When Sc2CuAg (P4/mmm) is calculated with PET-OMAD-S (machine-learned potential) (remark: doubtful: the cell and its end members may not have kept one structure), the ΔH_mix relative to ScAg (Pm-3m) and ScCu (Pm-3m) is 27.48 meV/atom.